{"compound": "slab model of the orthorhombic Pca21 Hf0.5Zr0.5O2 (011) surface (free-standing, 8 cation layers)", "system": "P ∥ c, alternating Hf/Zr planes, ε_biaxial = -3%, clean", "method": "r²SCAN+rVV10", "remark": "not checked against measurements; it may have no barrier to the lower form; only metastable", "effective coordination number in cation layer 7 (counted from the polarization's positive face)": 6.4, "effective coordination number in cation layer 8 (counted from the polarization's positive face)": 5.2}